{"compound": "GaIrZr4", "space_group": "P4/mcc", "system": "neutral Ir antisite on the Ga site (IrGa), 24 atoms/cell", "method": "optB86b-vdW", "density of states within about 0.4 eV of the Fermi level [states/eV per atom]": 1.232}
{"compound": "(100) zircon-type thulium vanadate surface", "system": "thickness t = 7.1 Å", "method": "DFT-PBEsol", "mean distance to the nearest neighbour [Å]": 1.784, "distance between the film's outermost nuclei [Å]": 6.055, "shortest distance between two atoms [Å]": 1.656}